Simulation summary

- GaAsO2 (space group P63/mmc): DFT (r2SCAN) ΔH_f -1.37 eV atom⁻¹
- HgPt2S3 (space group P-3m1): DFT (r2SCAN) ΔH_f -0.45 eV atom⁻¹
- Hf3ZnN (space group Cmcm): DFT (r2SCAN) ΔH_f -1.00 eV atom⁻¹
- InGaSnO5 (space group P2/m): hybrid DFT (HSE06) ΔH_f -1.75 eV atom⁻¹
- DyMoO4Br (space group P-1): hybrid DFT (HSE06) ΔH_f -2.49 eV atom⁻¹
- Sr3FeTiO7 (space group I4mm): r²SCAN+U ΔH_f -2.90 eV atom⁻¹
- La3BeSi3 (space group Imm2): DFT (r2SCAN) ΔH_f -0.71 eV atom⁻¹
- ordered Mn2Ga0.5Al0.5 (space group P-1): DFT (r2SCAN) ΔH_f -0.19 eV atom⁻¹
- Cd31Be8RuTe40 (space group P1): r²SCAN+rVV10 ΔH_f -0.46 eV atom⁻¹
- Yb3Fe5O12 (space group Ia-3d): DFT (r2SCAN) ΔH_f -2.38 eV atom⁻¹
- Cd3BeSe4 (space group I-42m): DFT (r2SCAN) ΔH_f -0.78 eV atom⁻¹
- DyCrSe3 (space group Pnma): r²SCAN+rVV10 ΔH_f -1.49 eV atom⁻¹
- Ge3AsTe6 (space group P21/m): r²SCAN+rVV10 ΔH_f 0.04 eV atom⁻¹
- SrHfO3 (space group R-3): DFT (r2SCAN) ΔH_f -3.57 eV atom⁻¹ [experimental value: SrHfO3 (Pnma): formation enthalpy -426.26 kcal/mol (298 K)]
- Ni3PtGe4 (space group P21/m): DFT (r2SCAN) ΔH_f -0.32 eV atom⁻¹
- CuAlP2S6 (space group C2): r²SCAN+rVV10 ΔH_f -0.53 eV atom⁻¹
- Nb5In (space group P4/mmm): DFT (r2SCAN) ΔH_f -0.04 eV atom⁻¹
- Ti4TlAlC2 (space group P-6m2): DFT (r2SCAN) ΔH_f -0.73 eV atom⁻¹
- Zr5Ga3 (space group P63/mcm): DFT (r2SCAN) ΔH_f -0.58 eV atom⁻¹
- Ni3Sn-type La3Al: DFT (r2SCAN) ΔH_f -0.26 eV atom⁻¹
- monoclinic NdNbO4: hybrid DFT (HSE06) ΔH_f -3.24 eV atom⁻¹
- ZnMn23F48 (space group P1): r²SCAN+U ΔH_f -2.94 eV atom⁻¹
- PrNi (space group Cmcm): DFT (r2SCAN) ΔH_f -0.24 eV atom⁻¹ [experimental value: formation enthalpy -56.2 kJ/mol (298 K, high temperature calorimetry)]
- Nd2Ir (space group Pnma): DFT (r2SCAN) ΔH_f -0.65 eV atom⁻¹